Mo adatom defect in free-standing monolayer phosphorene
functional: rev-vdW-DF2
lowest-energy charge state for a mid-gap Fermi level: 0.00 e

an adatom of Mo on free-standing monolayer MoS2 (2H) under 2% biaxial compression
functional: dielectric-dependent range-separated hybrid r2SCAN
lowest-energy charge state for a mid-gap Fermi level: 1 e
most positive stable charge state: 1 e
most negative stable charge state: -1 e

adatom of W on free-standing monolayer WS2 (2H) under 2% biaxial compression
functional: r2SCAN+rVV10
lowest-energy charge state for a mid-gap Fermi level: 0.00 e

Se on Sn's site in free-standing monolayer 1T-SnSe2
functional: r2SCAN+rVV10
lowest-energy charge state for a mid-gap Fermi level: 0.00 e

O_N (inner site) in free-standing monolayer MoSi2N4
functional: r2SCAN+rVV10
lowest-energy charge state for a mid-gap Fermi level: 1 e

single-atom Au adsorbate on the Se face of unsupported Janus 2H WSSe monolayer
functional: dielectric-dependent range-separated hybrid r2SCAN
lowest-energy charge state for a mid-gap Fermi level: 0.00 e
most positive stable charge state: 1 e
most negative stable charge state: -1 e

Bi atom adsorbed on the surface of a freestanding 1T-PtS2 monolayer
functional: HSE06 hybrid DFT
lowest-energy charge state for a mid-gap Fermi level: 0.00 e
most positive stable charge state: 1 e
most negative stable charge state: -1 e

Cl_Se in free-standing monolayer 2H-WSe2 under 2% biaxial tensile strain
functional: HSE06 hybrid DFT
lowest-energy charge state for a mid-gap Fermi level: 1 e
most positive stable charge state: 1 e
most negative stable charge state: 0.00 e

W_N (inner site) in free-standing monolayer WSi2N4
functional: HSE06 hybrid DFT
lowest-energy charge state for a mid-gap Fermi level: 0.00 e
most positive stable charge state: 1 e
most negative stable charge state: -1 e

Cl substitutional at the Te site of freestanding single-layer GaTe
functional: r2SCAN+rVV10
lowest-energy charge state for a mid-gap Fermi level: 1 e

substrate-free 1L 2H-MoTe2 with one Al adatom
functional: rev-vdW-DF2
lowest-energy charge state for a mid-gap Fermi level: 1 e

Se_Pt in free-standing monolayer 1T-PtSe2
functional: r2SCAN+rVV10
lowest-energy charge state for a mid-gap Fermi level: 0.00 e

C-for-Se substitution in a suspended 2H Janus MoSSe monolayer
functional: rev-vdW-DF2
lowest-energy charge state for a mid-gap Fermi level: 0.00 e

interstitial Se inside the layer in free-standing monolayer GaSe
functional: HSE06 hybrid DFT
lowest-energy charge state for a mid-gap Fermi level: 0.00 e
only stable defect charge: 0.00 e

Hf on Mo's site beside a vacancy of Se in free-standing monolayer 2H-MoSe2
functional: r2SCAN+rVV10
lowest-energy charge state for a mid-gap Fermi level: -1 e

vacancy of S beside a vacancy of S across the layer in free-standing monolayer GeS (puckered)
functional: rev-vdW-DF2
lowest-energy charge state for a mid-gap Fermi level: 0.00 e